DFT results

When InGaZnO4 (R3m) with Si on 11.1% of the Ga sites (1.4×10²¹ cm⁻³) (crystal with Ga and Zn in separate layers, periodic array of neutral dopants, at the undoped r2SCAN lattice, no spin-orbit coupling) is calculated with TASK on r²SCAN geometries (remark: not checked against measurements), the εF − εc is 1.244 eV. When Si₃Ge in the P-4m2 structure with 3.12% substitution of Ge by Sb (3.8×10²⁰ cm⁻³) (ordered alloy, periodic array of neutral dopants, at the undoped r2SCAN lattice, no spin-orbit coupling) is calculated with HSE06 on r²SCAN geometries (remark: not checked against measurements; the sampled k-points may miss some valleys), the EF − E_CBM of the pure host at equal electron concentration with a homogeneous compensating background charge is 0.301 eV. We ran LAK on r²SCAN geometries on ZnO (P63mc) with F on 2.78% of the O sites (1.2×10²¹ cm⁻³) (periodic array of neutral dopants, at the undoped r2SCAN lattice, no spin-orbit coupling) (remark: not checked against measurements) and found that its rigid-band EF − E_CBM of the pure host at equal electron concentration is 1.181 eV and its DOS at the Fermi level in the rigid-band approximation (undoped host, same electron density) is 2e+21 per eV per cm³. When InAs (space group F-43m) doped with 2.8×10²⁰ cm⁻³ Te occupying 1.56% of the As sublattice (periodic array of neutral dopants, at the undoped r2SCAN+rVV10 lattice, no spin-orbit coupling) is calculated with LAK on r²SCAN geometries (remark: not checked against measurements), the rigid-band EF − E_CBM of the pure host at equal electron concentration is 1.073 eV and the DOS at the Fermi level in the rigid-band approximation (undoped host, same electron density) is 1.8e+21 per eV per cm³. When 3C-SiC (F-43m) with As on 0.926% of the Si sites (4.5×10²⁰ cm⁻³) (periodic array of neutral dopants, at the undoped r2SCAN lattice, no spin-orbit coupling) is calculated with TASK on r²SCAN geometries (remark: not checked against measurements), the rigid-band EF − E_CBM of the pure host at equal electron concentration is 0.324 eV and the DOS at the Fermi level in the rigid-band approximation (undoped host, same electron density) is 2.2e+21 per eV per cm³. We ran r²SCAN on cerium-doped R3m InGaZnO₄ with a dopant concentration of 3.1×10²¹ cm⁻³ (25% of the indium sites) (crystal with Ga and Zn in separate layers, periodic array of neutral dopants, at the undoped r2SCAN lattice, no spin-orbit coupling) (remark: not checked against measurements; dopant states pin the Fermi level, so the carrier count is an estimate) and found that its rigid-band EF − E_CBM of the pure host at equal electron concentration is 0.913 eV and its DOS at the Fermi level in the rigid-band approximation (undoped host, same electron density) is 1.3e+21 per eV per cm³. We ran r²SCAN on β-Ga2O3 (C2/m) with Sn on 1.67% of the Ga sites (6.3×10²⁰ cm⁻³) (periodic array of neutral dopants, site beside 6 O, at the undoped r2SCAN lattice, site symmetry m, no spin-orbit coupling) (remark: not checked against measurements) and found that its εF − εc is 0.830 eV. When F-43m 3C-SiC with P impurities filling 6.25% of the Si sites (N_P = 3.0×10²¹ cm⁻³) (periodic array of neutral dopants, at the undoped r2SCAN lattice, no spin-orbit coupling) is calculated with LAK on r²SCAN geometries (remark: not checked against measurements), the εF − εc is 0.916 eV. We ran TASK on r²SCAN geometries on InP (F-43m) with S on 3.7% of the P sites (7.3×10²⁰ cm⁻³) (periodic array of neutral dopants, at the undoped r2SCAN+rVV10 lattice, no spin-orbit coupling) (remark: not checked against measurements; the sampled k-points may miss some valleys) and found that its EF − E_CBM of the pure host at equal electron concentration with a homogeneous compensating background charge is 0.760 eV. When Ti-substituted R3m InGaZnO₄ (Zn-site fraction 6.25%, dopant density 7.7×10²⁰ cm⁻³) (crystal with Ga and Zn in separate layers, periodic array of neutral dopants, at the undoped r2SCAN lattice, no spin-orbit coupling) is calculated with LAK on r²SCAN geometries (remark: not checked against measurements), the EF − E_CBM of the pure host at equal electron concentration with a homogeneous compensating background charge is 1.390 eV. When tungsten-doped R3m InGaZnO₄ with a dopant concentration of 1.4×10²¹ cm⁻³ (11.1% of the zinc sites) (crystal with Ga and Zn in separate layers, periodic array of neutral dopants, at the undoped r2SCAN lattice, site symmetry m, no spin-orbit coupling) is calculated with LAK on r²SCAN geometries (remark: not checked against measurements), the rigid-band EF − E_CBM of the pure host at equal electron concentration is 1.848 eV and the DOS at the Fermi level in the rigid-band approximation (undoped host, same electron density) is 3.1e+21 per eV per cm³. We ran HSE06 on r²SCAN geometries on In₂O₃ (Ia-3) doped on In sites at an atomic ratio Ta/(Ta + In) = 6.25% (1.9×10²¹ cm⁻³) (periodic array of neutral dopants, site beside 6 O, at the undoped r2SCAN lattice, site symmetry 2, no spin-orbit coupling) (remark: not checked against measurements; another form is close in energy, and other methods may prefer it) and found that its EF − E_CBM of the pure host at equal electron concentration with a homogeneous compensating background charge is 2.501 eV. When InP (F-43m) with Te on 1.56% of the P sites (3.1×10²⁰ cm⁻³) (periodic array of neutral dopants, at the undoped r2SCAN+rVV10 lattice, no spin-orbit coupling) is calculated with TASK on r²SCAN geometries (remark: not checked against measurements), the rigid-band EF − E_CBM of the pure host at equal electron concentration is 0.641 eV and the DOS at the Fermi level in the rigid-band approximation (undoped host, same electron density) is 2.7e+21 per eV per cm³. We ran LAK on r²SCAN geometries on GaAs (F-43m) with Si on 3.12% of the Ga sites (6.9×10²⁰ cm⁻³) (periodic array of neutral dopants, at the undoped r2SCAN lattice, no spin-orbit coupling) (remark: not checked against measurements) and found that its rigid-band EF − E_CBM of the pure host at equal electron concentration is 0.593 eV and its DOS at the Fermi level in the rigid-band approximation (undoped host, same electron density) is 4.2e+21 per eV per cm³. We ran TASK on r²SCAN geometries on 3C-SiC (F-43m) with As on 1.56% of the C sites (7.6×10²⁰ cm⁻³) (periodic array of neutral dopants, at the undoped r2SCAN lattice, no spin-orbit coupling) (remark: not checked against measurements) and found that its rigid-band EF − E_CBM of the pure host at equal electron concentration is 0.450 eV and its DOS at the Fermi level in the rigid-band approximation (undoped host, same electron density) is 2.7e+21 per eV per cm³. When bulk ZnO (P63mc) in which zirconium occupies 2.78% of the zinc positions (impurity density 1.2×10²¹ cm⁻³) (periodic array of neutral dopants, at the undoped r2SCAN lattice, no spin-orbit coupling) is calculated with TASK on r²SCAN geometries (remark: not checked against measurements), the EF − E_CBM of the pure host at equal electron concentration with a homogeneous compensating background charge is 1.641 eV. We ran r²SCAN on silicon-doped R3m InGaZnO₄ with a dopant concentration of 1.4×10²¹ cm⁻³ (11.1% of the indium sites) (crystal with Ga and Zn in separate layers, periodic array of neutral dopants, at the undoped r2SCAN lattice, no spin-orbit coupling) (remark: not checked against measurements) and found that its rigid-band EF − E_CBM of the pure host at equal electron concentration is 1.338 eV and its DOS at the Fermi level in the rigid-band approximation (undoped host, same electron density) is 2.1e+21 per eV per cm³. We ran r²SCAN on 7.6×10²⁰ cm⁻³ Sb-doped SiC (polytype 3C, F-43m, Si-site dopant fraction 1.56%) (periodic array of neutral dopants, at the undoped r2SCAN lattice, no spin-orbit coupling) (remark: not checked against measurements) and found that its EF − E_CBM of the pure host at equal electron concentration with a homogeneous compensating background charge is 0.422 eV. When InAs (space group F-43m) doped with 5.6×10²⁰ cm⁻³ Si occupying 3.12% of the In sublattice (periodic array of neutral dopants, at the undoped r2SCAN+rVV10 lattice, no spin-orbit coupling) is calculated with HSE06 on r²SCAN geometries (remark: not checked against measurements; the Fermi level is uncertain; the sampled k-points may miss some valleys), the εF − εc is 1.377 eV. We ran r²SCAN on r²SCAN+rVV10 geometries on 2H-stacked WS₂ (P63/mmc) in which bromine substitutes for 1.56% of the sulfur atoms (impurity density 5.7×10²⁰ cm⁻³) (bulk layered crystal, periodic array of neutral dopants, at the undoped r2SCAN+rVV10 lattice, no spin-orbit coupling) (remark: not checked against measurements) and found that its rigid-band EF − E_CBM of the pure host at equal electron concentration is 0.133 eV and its DOS at the Fermi level in the rigid-band approximation (undoped host, same electron density) is 6.8e+21 per eV per cm³. We ran r²SCAN on SnO2 (P42/mnm) with H on 1.56% of the O sites (8.6×10²⁰ cm⁻³) (periodic array of neutral dopants, at the undoped r2SCAN lattice, no spin-orbit coupling) (remark: not checked against measurements; the Fermi level is uncertain) and found that its εF − εc is 0.927 eV. When 2H-WS2 (P63/mmc) with Cl on 6.25% of the S sites (2.3×10²¹ cm⁻³) (bulk layered crystal, periodic array of neutral dopants, at the undoped r2SCAN+rVV10 lattice, no spin-orbit coupling) is calculated with LAK on r²SCAN+rVV10 geometries (remark: not checked against measurements; dopant states pin the Fermi level, so the carrier count is an estimate), the rigid-band EF − E_CBM of the pure host at equal electron concentration is 0.240 eV and the DOS at the Fermi level in the rigid-band approximation (undoped host, same electron density) is 1.5e+22 per eV per cm³. We ran TASK on r²SCAN geometries on silicon-doped R3m InGaZnO₄ with a dopant concentration of 3.1×10²¹ cm⁻³ (25% of the gallium sites) (crystal with Ga and Zn in separate layers, periodic array of neutral dopants, at the undoped r2SCAN lattice, no spin-orbit coupling) (remark: not checked against measurements) and found that its rigid-band EF − E_CBM of the pure host at equal electron concentration is 1.899 eV and its DOS at the Fermi level in the rigid-band approximation (undoped host, same electron density) is 3.3e+21 per eV per cm³. When P-doped Si₃Ge (P-4m2, 1.56% of Ge sites substituted, 1.9×10²⁰ cm⁻³) (ordered alloy, periodic array of neutral dopants, at the undoped r2SCAN lattice, no spin-orbit coupling) is calculated with TASK on r²SCAN geometries (remark: not checked against measurements; the sampled k-points may miss some valleys), the εF − εc is 0.270 eV.